DFT results

(101) surface of α-cristobalite SiO2 with a single-silanol density of 4.9 nm⁻², W atom (in C8H19N2OW; bonded to 2 N and O, and to O of the surface) of the adsorbed product of the step O-W(NtBu)2(NMe2)* + H2O → O-W(NtBu)2(OH)* + HNMe2 (earlier: W(NtBu)2(NMe2)2 binds at O-H and loses NMe2 as HNMe2), adsorption density 0.61 nm⁻²; PBEsol ΔSCF on r2SCAN+rVV10 geometries (remark: its lab check passed, but had no case like this; its calibration, in a metal, may not carry over; the product may have lower forms; less sure for a transition metal in a compound); core-level W 4f7/2 binding energy (from the vacuum level of the adsorbate-free surface, calibrated to one measured line): 39.02 eV
a-InGaZnO4 cooled at a rate of 270 × 10¹² K/s, H atom (of a hydroxyl; nearest O at 0.971 and 2.07 Å; its O has Zn at 2.08 Å (which has 4 O), In at 2.22 Å (6 O), In at 2.25 Å (6 O)) at interstitial H (charge +1; as a hydroxyl; nearest metals In at 2.7 Å, Zn at 2.8 Å, In at 2.8 Å, In at 3.1 Å and In at 3.1 Å); DFT-r2SCAN (remark: such values missed their lab check, which had only other elements; a learned potential made the glass; includes a lasting rearrangement of the glass); quadrupole coupling C_Q of ²H: 0.279 MHz; field-gradient asymmetry η: 0.01
Si(100)-(2×1) surface with all dimers doubly occupied by Cl (one per dimer atom), recoil ejection of SiCl from the surface, 9.525 eV of recoil energy imparted along the outward normal to the entire SiCl moiety, attached via 3 Si–Si bonds with its Si lying 1.94 Å beneath the topmost atom, 1.18 nm² simulation cell, 0 K, single run; r2SCAN molecular dynamics; largest displacement in the slab (as the SiCl comes clear): 1.08 Å
Ru(0001), with a quarter layer of O in hcp hollows (2×2), C atom (bonded to 3 H and Si; one of 3 alike) of intact adsorbed SiMe3Cl, coverage 0.99 per nm²; PBEsol ΔSCF on r2SCAN+rVV10 geometries (remark: its lab check passed, but had no case like this; at best metastable, as a reacted form is lower; the hole is probably overscreened in this small cell); core-level C 1s binding energy (from the Fermi level, calibrated to one measured line): 284.34 eV
Rh, substitutional Hf (Hf_Rh); RPBE (remark: the same calculation in PBEsol missed its lab check); isotropic principal value of the elastic dipole (positive if it expands the crystal): 9.0 eV
amorphous HfO2 with 6.7 OH per nm², reaction O-H* + Hf(OtBu)4 → O-Hf(OtBu)3* + tBuOH (Hf(OtBu)4 = tetrakis(tert-butoxo)hafnium) at a full inhibitor layer of acetylacetone (enol) (bound by Hacac + OH* → C5H7O2* + H2O; 3.3 per nm²), 1.19 nm² cell, gas at 10 Pa; transition-state theory on r2SCAN+rVV10 (remark: not checked against measurements; crowded by its periodic images; from a constrained structure, not a true saddle; one patch of a glass that a learned potential made; with estimated vibrations); log10 of the prefactor of the reaction from the adsorbed state in s⁻¹ (250 °C): 8.8; log10 of the rate constant of the reaction from the adsorbed state in s⁻¹ (250 °C): -30.1
an adlayer of (CH3)3CN on W(110), 1.14 nm² cell; rev-vdW-DF2 (remark: the surface itself rearranges; a forced packing, past saturation); work function (4.4 per nm²): 3.25 eV; mean Bader charge per adsorbate (4.4 per nm²): -0.95 e
bare NiAl(110), surface Al atom (bonded to 6 Ni and 3 Al, and to O of the adsorbate; 0.1 Å above the adsorbate-free surface's top heavy atom) beside intact adsorbed COS, coverage 1.08 per nm²; r2SCAN+rVV10 (remark: at best metastable, as a reacted form is lower); shortest bond length Al-Ni: 2.39 Å; longest bond length Al-Ni: 2.71 Å; shortest bond length Al-Al: 2.89 Å; longest bond length Al-Al: 2.91 Å; bond length Al-O (to the adsorbate): 1.86 Å
reaction MoO(Cp)* → Mo(Cp)* + O* on Mo(111); harmonic transition-state theory on rev-vdW-DF2 (remark: this method missed its lab check on barriers); log10 of the forward rate constant in s⁻¹ (200 °C): 5.7; log10 of the forward rate constant in s⁻¹ (300 °C): 7.1; log10 of the forward rate constant in s⁻¹ (400 °C): 8.0; log10 of the backward rate constant in s⁻¹ (300 °C, per site at unit coverages): 4.7
the reaction TiF4* + Si* → TiF3* + SiF* on Si-terminated C54-TiSi2(111); harmonic transition-state theory on optB88-vdW//rev-vdW-DF2 (remark: the same calculation in rev-vdW-DF2 missed its lab check on barriers; the saddle is only one stage's, and another may be higher; DFT didn't follow the whole path); log10 of the backward rate constant in s⁻¹ (300 °C, per site at unit coverages): 7.3
bare (111) face of platinum, reaction Hacac → acac* + H* (by O-H scission; Hacac = acetylacetone (enol)), supercell area 1.07 nm², p_gas = 10 Pa; transition-state theory on r2SCAN+rVV10 (remark: this method missed its lab check on sticking probabilities; its electronic state is in doubt); Arrhenius activation energy of the reaction from the adsorbed state (250 °C): 0.64 eV; log10 of the prefactor of the reaction from the adsorbed state in s⁻¹ (250 °C): 14.8; log10 of the rate constant of the reaction from the adsorbed state in s⁻¹ (250 °C): 8.6; log10 of the reverse rate constant in s⁻¹ (250 °C): 10.9; log10 of the reaction probability per collision (250 °C): 0.0
amorphous oxide of In and Zn in the atomic ratio 1:2, Zn atom (bonded to 4 O; 3.70 Å from the defect) at an O vacancy holding one H (charge +1; as H on metal; the missing O was bonded to 3 In and 1 Zn; nearest metals Zn at 2.1 Å, In at 2.1 Å, In at 2.6 Å, In at 3.1 Å and In at 3.2 Å); DFT-r2SCAN (remark: not checked against measurements; a learned potential made the glass; without the cell's charged background, about 0.2 eV higher per unit of positive charge; with the core hole its sign may differ); initial-state Zn 1s binding-energy shift (relative to its element's mean in the defect-free film): -0.03 eV; initial-state Zn 1s binding-energy shift (relative to the same atom without the defect): 0.00 eV
5-atom Mo cluster on TiN(111), with a full layer of O in the places of the next N, and H on one O in three; r2SCAN+rVV10 (remark: an idealized termination; this method missed its lab check; reactions weren't searched for, so a lower one may exist); energy of a form that breaks surface bonds, relative to the lowest intact form: -1.88 eV
the gas-phase reaction Cu(thd)2 + H2 → CuH(thd) + Hthd, thd: 2,2,6,6-tetramethyl-3,5-heptanedionato; transition-state theory on PBE0-D3(BJ) (remark: not checked against measurements; the saddle lies below the separated products; oxidative addition wasn't searched); log10 of the rate per molecule in s⁻¹ under 100 Pa of the co-reactant (200 °C): -8.4; log10 of the rate per molecule in s⁻¹ under 100 Pa of the co-reactant (300 °C): -6.1; log10 of the rate per molecule in s⁻¹ under 100 Pa of the co-reactant (400 °C): -4.6
a-Si3N4 with 4.3 NH2/nm² and 4.3 NH/nm², bis(ethylcyclopentadienyl)ruthenium adsorbed on a full inhibitor layer of benzoic acid (bound by PhCOOH + NH2* → C7H5O2* + NH3; 4.3 per nm²), 1.16 nm² supercell; rev-vdW-DF2//r2SCAN+rVV10 (remark: not checked against measurements; one patch of a glass that a learned potential made; the slab has a lower form); molecular adsorption energy (negative if bound): -0.64 eV
gas-phase dissociation InH2(NMe2) → InH(NMe2) + H; r2SCAN-D4//ωB97X-D3(BJ) (remark: not checked against measurements); bond dissociation energy at 0 K: 2.93 eV